{"formula": "(101) surface of α-cristobalite SiO2 with a single-silanol density of 4.9 nm⁻²", "case": "V atom (in ClH2NOV; bonded to O, N and Cl, and to O of the surface) of the adsorbed product of the step O-VOCl2* + NH3 → O-VOCl(NH2)* + HCl (earlier: VOCl3 binds at O-H and loses Cl as HCl), 0.61 nm⁻² coverage", "xc": "r2SCAN ΔSCF on r2SCAN+rVV10 geometries", "remark": "its lab check passed, but had no case like this; its calibration, in a metal, may not carry over; the product may have lower forms; less sure, as electrons probably drifted into a level that the hole pulls down; less sure for a transition metal in a compound", "V 2p3/2 core-level binding energy (CLBE, from the surface's pre-adsorption vacuum level, aligned to one measured peak) [eV]": 523.20}